First-principles data

Task: estimate the HSE06-D3//r²SCAN+rVV10 result for C2H6 adsorbed on single-layer MoS2 without a substrate (coverage 0.72 per nm², intact) (remark: not checked against measurements).
Answer: adsorption energy (negative if bound) -0.28 eV

Q: What does rev-vdW-DF2 give for CH3CH2CH* → CH3CH2C* + H* on Pt(111) (remark: the saddle has no imaginary mode on a rigid slab; the saddle is mainly another motion than the bond's breaking)?
A: The C-H distance in the transition state (breaking bond) is 1.19 Å, the net Bader charge on the adsorbate in the transition state is -0.01 e and the zero-point correction to the forward barrier is -0.05 eV.

Q: What does transition-state theory on r²SCAN+rVV10 give for a single Rh adatom at a close-packed step of Ir(100) (remark: this method missed its lab check on barriers; the prefactor is assumed, and may be tenfold off)?
A: The rate per path of descending the step by exchange (25 °C) is 1.2e-13 s⁻¹, the rate per path of descending the step by exchange (100 °C) is 1.5e-08 s⁻¹, the rate per path of descending the step by exchange (250 °C) is 0.010 s⁻¹ and the rate per path of descending the step by exchange (400 °C) is 17 s⁻¹.

Task: estimate the r²SCAN+rVV10 result for ZrO2:Ge (Pca2₁, Ge on 6.25% of cation sites) ((111) film at +1% biaxial strain, one quasi-random Zr30Ge2O64 cell).
Answer: effective coordination number of Ge 5.5, mean bond length of Ge 1.917 Å, effective coordination number of Zr 6.4, mean bond length of Zr 2.136 Å, effective coordination number of O 3.2 and mean bond length of O 2.116 Å

Q: What does r²SCAN+rVV10//rev-vdW-DF2 give for CH3CH(CH3)NCHCH adsorbed on the Ni/Si-terminated NiSi(111) surface (remark: the same calculation in rev-vdW-DF2 missed its lab check)?
A: The formation energy (against CH4(g), NH3(g) and H2(g)) is 3.20 eV.

Task: estimate the rev-vdW-DF2 result for the band of the rock of CH3 bonded to N (the 3rd highest in wavenumber of 3 such; 2 modes per cell) at the reacting site after the step O-Hf(C5H5)(NMe2)2* → O-HfH(C5H5)(NMe2)* + MeN=CH2 (earlier: HfCp(NMe2)3 binds at O-H and loses NMe2 as HNMe2) on α-cristobalite SiO2(101) with 4.9 single silanols per nm² (1.6 nm² cell) (remark: not checked against measurements; the product may have lower forms).
Answer: infrared intensity (per cell, field normal to the surface) 5.6 km/mol

Task: estimate the LAK + defect scattering theory result for off-center N_Pt in PtSi (Pnma, No. 62) (remark: not checked against measurements; the crystal distorts easily, so it may depend on the cell).
Answer: residual resistivity in the dilute limit (averaged over directions) 40.8 μΩ cm per at.%

Q: What does RPBE//r²SCAN+rVV10 give for the etch step Br2(g) → Br (held as an anion, near the surface but with no covalent bond to it) + Br (on its neighbour Si and the site's own Si), with the surface's Si-Si (the named bond) parted (the first reaction of Br2 near the Si-Si back bond of (*Si)2SiBr2; once the site has reacted with 1 Br2) on silicon (100)-(2×1) with a single bromine on each dimer atom (1.18 nm² cell) (remark: r2SCAN+rVV10 missed its lab check on barriers; another bond may react more easily; includes the strain of a crowded layer; one ligand starts as a bridge to another atom)?
A: The activation barrier (from the adsorbed state) is 2.19 eV, the transition-state energy (relative to the separated reactants) is 2.25 eV, the reverse barrier is 0.26 eV and the overall barrier (largest rise from any state to a later one) is 2.25 eV.

Task: estimate the transition-state theory on r²SCAN+rVV10 result for the reaction Si-CH3 + NH3 → Si-NH2 + CH4 of one molecule with one Si-CH3 bond in Si22C22O33H66 supercell representing low-k OSG (SiCOH) with one terminal methyl per Si (at one 1.84 Å bond picked for a low product, with the attacked Si bonded to 3 O and 1 C, and the leaving C to 3 H and 1 Si at angles of 110°, 112° and 112° to the bond) (remark: not checked against measurements; the glass is a bond-switching model; may be several orders of magnitude too high; no tunnelling or back reaction).
Answer: log10 of the rate constant in s⁻¹ (once the molecule is beside the bond, 25 °C) -31.6 and log10 of the rate per bond in s⁻¹ (in equilibrium with the gas at 1 bar, 25 °C) -34.1

Q: What does LC-ωPBE-D3(BJ)/SMD//B3LYP-D4 give for the aqueous cleavage of the Si-C bond of Si(OH)3-CH2SiH3 (a cluster model of SiC or SiCO) by HF with H3O⁺ (3 further explicit waters, etchant at 1 mol/L, its parts already together, dissociative path) (remark: this method missed its lab check)?
A: The Gibbs energy barrier at 25 °C (largest rise from the reactants or any minimum reached first) is 152.8 kJ/mol and the log10 of the Eyring rate per bond in s⁻¹ (25 °C, 1 mol/L of preassociated etchant) is -14.0.

Task: estimate the r²SCAN+rVV10 result for MeCHO adsorbed on bare α-MoO3(010) (coverage 0.77 per nm², intact) (remark: at best metastable, as a reacted form is lower in r2SCAN+rVV10).
Answer: deformation energy of the surface 0.07 eV, deformation energy of the adsorbate 0.01 eV, interaction energy of the deformed adsorbate and surface -0.58 eV and nonlocal dispersion term of the adsorption energy -0.22 eV

Task: estimate the r²SCAN+rVV10 result for Ruddlesden-Popper-type Ba2ZrO4 ((001) film at -2% biaxial strain, space group I4/mmm) (remark: not checked against measurements).
Answer: effective coordination number of Zr 5.9, largest displacement of Zr from its ideal site 0.00 Å and largest displacement of O from its ideal site 0.03 Å